First-principles data

monoclinic GeSTe in #14 by r²SCAN+D4 -> D_calc 4.24 g/cm^3, decomposition energy ΔE_d (compound minus competing phases) 35 meV/atom [measured: GeSTe (α): density = 5.1 g/cm³]
triclinic BiNbO4 by r²SCAN -> D_calc 7.36 g/cm^3, decomposition energy ΔE_d (compound minus competing phases) 8 meV/atom, cohesion energy 5.64 eV atom⁻¹ [measured: BiNbO4 (phase not stated): density = 7.297 g/cm³ (from XRD lattice parameters)]
rhombohedral CdSSeZn in #160 by r²SCAN+rVV10 -> D_calc 5.08 g/cm^3, decomposition energy ΔE_d (compound minus competing phases) 84 meV/atom, cohesion energy 2.96 eV atom⁻¹
TbS2 in P4/nmm by r²SCAN+rVV10 -> D_calc 6.28 g/cm^3, decomposition energy ΔE_d (compound minus competing phases) 68 meV/atom, N(E_F) 0.13 per eV per atom
hexagonal C2Cr4GaZn in #187, ISPIN = 1 by r²SCAN -> D_calc 7.00 g/cm^3, cohesion energy 4.15 eV atom⁻¹, N(E_F) 0.644 per eV per atom
monoclinic CGaK2O7P in #11 by r²SCAN -> D_calc 2.89 g/cm^3, decomposition energy ΔE_d (compound minus competing phases) 30 meV/atom, cohesion energy 5.07 eV atom⁻¹
monoclinic C3Nb2Ti in #12 by r²SCAN -> D_calc 6.85 g/cm^3, decomposition energy ΔE_d (compound minus competing phases) -2 meV/atom, cohesion energy 7.51 eV atom⁻¹, N(E_F) 0.31 per eV per atom
ZrPdSb in Pnma by GGA-PBEsol -> D_calc 9.21 g/cm^3, decomposition energy ΔE_d (compound minus competing phases) -11 meV/atom, N(E_F) 0.46 per eV per atom
Zn3Ta2O8 in C2/c by r²SCAN -> D_calc 7.16 g/cm^3, decomposition energy ΔE_d (compound minus competing phases) -1 meV/atom, cohesion energy 5.75 eV atom⁻¹
tetragonal GeTe4Zn2 in #121 by r²SCAN+rVV10 -> D_calc 5.60 g/cm^3, decomposition energy ΔE_d (compound minus competing phases) 17 meV/atom, cohesion energy 2.80 eV atom⁻¹
tetragonal Ni4P2Sc in #136 by r²SCAN -> D_calc 6.75 g/cm^3, decomposition energy ΔE_d (compound minus competing phases) -34 meV/atom, cohesion energy 5.06 eV atom⁻¹, N(E_F) 0.68 per eV per atom
tetragonal AlFe4Ni15 in #123 by r²SCAN -> D_calc 8.65 g/cm^3, decomposition energy ΔE_d (compound minus competing phases) 0 meV/atom, cohesion energy 4.78 eV atom⁻¹, N(E_F) 0.53 per eV per atom
triclinic Mo2N7Sr5 in #2 by r²SCAN -> D_calc 4.84 g/cm^3, decomposition energy ΔE_d (compound minus competing phases) -12 meV/atom, cohesion energy 4.95 eV atom⁻¹
tetragonal SnTeZr in #129 by r²SCAN+rVV10 -> D_calc 7.71 g/cm^3, decomposition energy ΔE_d (compound minus competing phases) -51 meV/atom, cohesion energy 4.81 eV atom⁻¹, N(E_F) 0.22 per eV per atom [measured: density = 7.826 g/cm³ (tetragonal, calculated from X-ray cell)]
Nb3Al2N in P4132 by r²SCAN -> D_calc 6.62 g/cm^3, decomposition energy ΔE_d (compound minus competing phases) -38 meV/atom, cohesion energy 6.00 eV atom⁻¹, N(E_F) 0.33 per eV per atom [measured: density = 6.61 g/cm³ (cubic, X-ray density from lattice parameter)]
tetragonal CuGa2Ti in #123 by r²SCAN -> D_calc 7.31 g/cm^3, decomposition energy ΔE_d (compound minus competing phases) -29 meV/atom, cohesion energy 3.96 eV atom⁻¹, N(E_F) 0.38 per eV per atom
rock-salt InN in Fm-3m by r²SCAN -> D_calc 8.48 g/cm^3, decomposition energy ΔE_d (compound minus competing phases) 171 meV/atom, cohesion energy 3.51 eV atom⁻¹ [measured: InN (P63mc): cohesive energy = 3.86 eV per atom (heats of formation); InN (wurtzite, P63mc): density = 6.88 g/cm³ (300 K)]
monoclinic Ba2In3Zn in #8 by r²SCAN+rVV10 -> D_calc 6.26 g/cm^3, decomposition energy ΔE_d (compound minus competing phases) 18 meV/atom, cohesion energy 2.90 eV atom⁻¹, N(E_F) 0.44 per eV per atom
triclinic NiO10Se2V2 in #2 by r²SCAN+U -> D_calc 4.43 g/cm^3, decomposition energy ΔE_d (compound minus competing phases) 0 meV/atom
orthorhombic Ag3LiO2 in #72 by r²SCAN -> D_calc 7.18 g/cm^3, decomposition energy ΔE_d (compound minus competing phases) -26 meV/atom, cohesion energy 3.31 eV atom⁻¹ [measured: density = 7.04 g/cm³]
rhombohedral Ba8HgN4 in #166 by r²SCAN+rVV10 -> D_calc 5.12 g/cm^3, decomposition energy ΔE_d (compound minus competing phases) 45 meV/atom, cohesion energy 3.51 eV atom⁻¹, N(E_F) 0.25 per eV per atom
monoclinic SbSe2 in #12 by rev-vdW-DF2 -> D_calc 5.70 g/cm^3, decomposition energy ΔE_d (compound minus competing phases) 2 meV/atom
monoclinic O3PRb in #14 by r²SCAN -> D_calc 3.29 g/cm^3, decomposition energy ΔE_d (compound minus competing phases) -85 meV/atom, cohesion energy 4.98 eV atom⁻¹
orthorhombic Ac3AlS6 in #36 by r²SCAN+rVV10 -> D_calc 5.30 g/cm^3, decomposition energy ΔE_d (compound minus competing phases) 22 meV/atom, cohesion energy 5.61 eV atom⁻¹